Computed values

| compound | case | functional | remark | result |
|---|---|---|---|---|
| Si(100)-(2×1), with one NH2 and one H on each dimer, and every NH2 on the same side of the row | reaction [C4H9S]* + Ru(tmm)(CO)3 → [C4H9S]Ru(tmm)(CO)2* + CO (Ru(tmm)(CO)3 = tricarbonyl(trimethylenemethane)ruthenium) at a full inhibitor layer of butanethiol (bound by BuSH + NH2* → C4H9S* + NH3; 3.4 per nm²), less one molecule per cell,, 1.18 nm² cell, gas at 10 Pa | transition-state theory on optB88-vdW//r2SCAN+rVV10 | not checked against measurements; an unconfirmed saddle; with estimated vibrations | Arrhenius activation energy of the reaction from the adsorbed state at 250 °C 1.75 eV; base-10 logarithm of the unimolecular rate constant from the adsorbed state in s⁻¹ at 250 °C -3.2; log10 of the reverse rate constant in s⁻¹ at 250 °C 9.0; log10 of the reactive sticking probability at 250 °C -13.9 |
| bare Ru(0001) surface | reaction [C3H5O]* + Ru(tmm)(CO)3 → [C3H5O]Ru(tmm)(CO)2* + CO (Ru(tmm)(CO)3 = tricarbonyl(trimethylenemethane)ruthenium) at a full inhibitor layer of acetone (bound by acetone → C3H5O* + ½ H2; 4.4 per nm²), at a gas pressure of 10 Pa, in a 1.57 nm² simulation cell | transition-state theory on optB88-vdW//r2SCAN+rVV10 | not checked against measurements; from a constrained structure, not a true saddle; with estimated vibrations | base-10 logarithm of the unimolecular rate constant from the adsorbed state in s⁻¹ at 250 °C -8.4 |
| α-cristobalite SiO2(101) with 4.9 Si-H per nm² | reaction Si-H* + Mo(PhEt)2 → Si-Mo(PhEt)(PhEt·H)* (Mo(PhEt)2 = bis(ethylbenzene)molybdenum), 1.63 nm² cell | HSE06-D3(BJ)//r2SCAN+rVV10 | not checked against measurements; the path runs on past a lower product | E(adsorbed products) − E(separated reactants) 0.64 eV |
| bare W(110) | reaction [C4H9S]* + TaCl5 → Cl* + [C4H9S]TaCl4 at a full inhibitor layer of butanethiol (bound by BuSH → C4H9S* + ½ H2; 6.1 per nm²), 1.48 nm² cell, gas at 10 Pa | transition-state theory on r2SCAN+rVV10 | not checked against measurements; from a constrained structure, not a true saddle; the final products' energy is unknown; with estimated vibrations | log10 of net reaction events per site per second at 250 °C, disregarding competing reactions -28.8; log10 of net reaction events per site per second at 400 °C, disregarding competing reactions -22.6; log10 of net reaction events per site per second at 550 °C, disregarding competing reactions -18.6 |
| amorphous MoO3 with 4.1 OH per nm² (a model of molybdenum's native oxide) | reaction O-H* + Ru(EtCp)2 → O-Ru(EtCp)* + EtCpH (Ru(EtCp)2 = bis(ethylcyclopentadienyl)ruthenium) at a full inhibitor layer of ethanol (bound by EtOH + OH* → C2H5O* + H2O; 3.4 per nm²), less one molecule per cell,, 1.46 nm² cell | rev-vdW-DF2//r2SCAN+rVV10 | not checked against measurements; from a constrained structure, not a true saddle; one patch of a glass that a learned potential made | ΔE$_{TS}$ (vs. separated reactants) 0.73 eV; transition-state destabilization by the inhibitor (positive if raised), inhibited minus uninhibited surface at their respective best sites 0.71 eV |
| bare Co(0001) surface | reaction HfCp2Cl2 → C10H9Cl2Hf* + H* (by C-H scission; HfCp2Cl2 = dichlorobis(cyclopentadienyl)hafnium), at a gas pressure of 10 Pa, in a 0.84 nm² simulation cell | transition-state theory on optB88-vdW//r2SCAN+rVV10 | r2SCAN+rVV10 missed its lab check on sticking probabilities; with estimated vibrations | log10 of the reverse rate constant in s⁻¹ at 250 °C 3.9; log10 of the reactive sticking probability at 250 °C 0.0 |
| m-ZrO$_{2}$(-111), hydroxylated with 4.5 μ2-OH per nm², bearing the product of O-H* + MoOF$_{4}$ → O-MoOF$_{3}$* + HF | reaction MoOF3* + H2 → MoHF3(OH)*, supercell area of 1.33 nm² | r2SCAN+rVV10 | - | d_H-O (new bond, product state) 0.96 Å; d_Mo-H (new bond, product state) 1.68 Å |
| amorphous HfO$_{2}$ surface with an OH density of 6.7 nm⁻² | reaction LaCp3 → La(C5H5)2* + C5H5* (LaCp3 = tris(cyclopentadienyl)lanthanum), supercell area of 1.19 nm² | HSE06-D3(BJ)//r2SCAN+rVV10 | not checked against measurements; one patch of a glass that a learned potential made | reaction energy from the separated reactants to the adsorbed products, with the surface annealed -1.75 eV |
| TiN(111), with a full layer of O in the places of the next N, and H on one O in three, carrying the product of O-H* + Ru(EtCp)2 → O-Ru(EtCp)* + EtCpH | H2 adsorbed, supercell area of 0.93 nm² | optB88-vdW//r2SCAN+rVV10 | not checked against measurements; the precursor's own reaction is doubtful; the reference surface relaxed to a lower form | molecular E$_{ads}$, negative for exothermic adsorption -0.14 eV |
| Cu$_{2}$O(100) with 5.6×10¹⁴ cm⁻² bridging OH (copper native oxide model) | reaction Ru(EtCp)2 → C14H17Ru* + H* (by C-H scission, and then H2O leaves to the gas; Ru(EtCp)2 = bis(ethylcyclopentadienyl)ruthenium) at a full inhibitor layer of 3-hexyne (bound by hexyne + H* → C6H11*; 2.8 per nm²), less one molecule per cell,, at a gas pressure of 10 Pa, in a 1.43 nm² simulation cell | transition-state theory on r2SCAN+rVV10 | not checked against measurements; with estimated vibrations | Arrhenius activation energy of the reaction from the adsorbed state at 250 °C 1.51 eV; log10 of the prefactor of the reaction from the adsorbed state in s⁻¹ at 250 °C 13.5; base-10 logarithm of the unimolecular rate constant from the adsorbed state in s⁻¹ at 250 °C -1.1; log10 of the reverse rate constant in s⁻¹ at 250 °C 11.8; log10 of the reactive sticking probability at 250 °C -9.9 |
| amorphous Si3N4 with 4.3 NH2 and 4.3 NH per nm² | reaction N-H* + Mn(iPr-amd)2 → N-Mn(iPr-amd)* + HiPr-amd (Mn(iPr-amd)2 = bis(N,N'-diisopropylacetamidinato)manganese), 2.33 nm² cell, gas at 10 Pa | transition-state theory on ωB97M-V//r2SCAN+rVV10 | not checked against measurements; its edge-sharing tetrahedra may be unusually reactive; one patch of a glass that a learned potential made; the slab has a lower form | Arrhenius-form activation energy for release of the gaseous product from the surface at 250 °C 1.28 eV; lg(k$_{des}$/s⁻¹) for gaseous product desorption, T = 250 °C 7.5 |
| amorphous Ta2O5 with 4.7 OH per nm², carrying the product of O-H* + MoO2Br2 → O-MoO2Br* + HBr | reaction MoO2Br* + H2 → MoHO2* + HBr, 1.27 nm² cell, gas at 10 Pa | transition-state theory on rev-vdW-DF2//r2SCAN+rVV10 | not checked against measurements; one patch of a glass that a learned potential made; the adsorbed and transition states count from slightly different forms of the surface; the precursor's own reaction is doubtful; the slab has a lower form | Arrhenius activation energy of the reaction from the adsorbed state at 250 °C 1.48 eV; base-10 logarithm of the unimolecular rate constant from the adsorbed state in s⁻¹ at 250 °C -4.4 |
| Mo(110), with half a layer of O in threefold hollows (2×1) | tricarbonyl(trimethylenemethane)ruthenium adsorbed, 1.12 nm² cell | transition-state theory on optB88-vdW//r2SCAN+rVV10 | not checked against measurements; a lower, reacted state exists | E$_{a}$(molecular desorption, 250 °C) in the Arrhenius rate law 0.67 eV; log10 of the rate constant for non-dissociative desorption in s⁻¹ at 150 °C 11.0; log10 of the rate constant for non-dissociative desorption in s⁻¹ at 250 °C 12.6 |
| bare Cu(111) surface | reaction [C6H12BO2]* + HfCl4 → Cl* + [C6H12BO2]HfCl3* at a full inhibitor layer of pinacolborane (bound by HBpin → BC6H12O2* + ½ H2; 2.7 per nm²), supercell area of 1.48 nm² | r2SCAN+rVV10 | not checked against measurements | E(adsorbed products) − E(separated reactants) -0.05 eV |
| disordered RuO2 layer on Ru(0001), with 3.8 OH per nm² (a model of ruthenium's native oxide) | reaction [C4H9S]* + Hf(NMe2)4 → NMe2* + [C4H9S]Hf(NMe2)3 (Hf(NMe2)4 = tetrakis(dimethylamido)hafnium) at a full inhibitor layer of butanethiol (bound by BuSH + OH* → C4H9S* + H2O; 3.8 per nm²), 1.57 nm² cell | rev-vdW-DF2//r2SCAN+rVV10 | not checked against measurements; from a constrained structure, not a true saddle; its electronic state is in doubt; one patch of a glass that a learned potential made | ΔE$_{TS}$ (vs. separated reactants) 0.95 eV; E$_{a}$ from the adsorbed state 1.69 eV |
| NiAl(110) (clean surface) | reaction HfCp(NMe2)3 → C11H22HfN3* + H* (by C-H scission; HfCp(NMe2)3 = (cyclopentadienyl)tris(dimethylamido)hafnium), at a gas pressure of 10 Pa, in a 0.92 nm² simulation cell | transition-state theory on rev-vdW-DF2//r2SCAN+rVV10 | this method missed its lab check on sticking probabilities | log10 of the reverse rate constant in s⁻¹ at 250 °C 5.4; log10 of the reactive sticking probability at 250 °C -7.8 |
| (0001) face of 4H-SiC with a single hydrogen atom on every outermost silicon | reaction Si-H* + MoCl5 → Si-Cl* + MoHCl4, at a gas pressure of 10 Pa, in a 0.98 nm² simulation cell | transition-state theory on HSE06-D3(BJ)//r2SCAN+rVV10 | r2SCAN+rVV10 missed its lab check on sticking probabilities; on the hexagonally stacked one of this polytype's two terraces | log10 of net reaction events per site per second at 150 °C, disregarding competing reactions -9.7; log10 of net reaction events per site per second at 250 °C, disregarding competing reactions -8.0; log10 of net reaction events per site per second at 350 °C, disregarding competing reactions -6.8; log10 of net reaction events per site per second at 450 °C, disregarding competing reactions -5.9 |
| bare Pt(111) surface | reaction C6H15O3Si* → C6H14O3Si + H* at a full inhibitor layer of trimethoxy(propyl)silane (bound by Si(nPr)(OMe)3 → SiC6H15O3* + ½ H2; 1.8 per nm²), supercell area of 1.67 nm² | r2SCAN+rVV10 | - | Bader charge of the reacting Pt atom at the transition state 0.04 e; Bader charge of the reacting H atom at the transition state 0.00 e |
| amorphous Al$_{2}$O$_{3}$ surface with an OH density of 7.2 nm⁻² | reaction Mo(CO)6 → Mo(CO)5* + CO at a full inhibitor layer of octylphosphonic acid (bound by OctPO3H2 → OctPO3H2*; 4.5 per nm²), less one molecule per cell,, supercell area of 1.11 nm² | rev-vdW-DF2//r2SCAN+rVV10 | not checked against measurements; a higher saddle may lie on the way; an unconfirmed saddle; one patch of a glass that a learned potential made; the reference layer relaxed to a lower form; the slab has a lower form | ΔE$_{TS}$ (vs. separated reactants) 2.09 eV; E$_{a}$ from the adsorbed state 2.60 eV |
| OH-terminated a-WO$_{3}$ (4.1 OH/nm²) as a model for tungsten native oxide | reaction Mo(cht)(CO)3 → Mo(cht)(CO)2* + CO (Mo(cht)(CO)3 = tricarbonyl(cycloheptatriene)molybdenum), at a gas pressure of 10 Pa, in a 1.46 nm² simulation cell | transition-state theory on optB88-vdW//r2SCAN+rVV10 | r2SCAN+rVV10 missed its lab check on sticking probabilities; a structure isn't fully relaxed; one patch of a glass that a learned potential made; the path was followed in a higher electronic state | Arrhenius activation energy of the reaction from the adsorbed state at 250 °C 1.64 eV; base-10 logarithm of the unimolecular rate constant from the adsorbed state in s⁻¹ at 250 °C -2.2; log10 of the reverse rate constant in s⁻¹ at 250 °C 9.1; log10 of the reactive sticking probability at 250 °C -11.4 |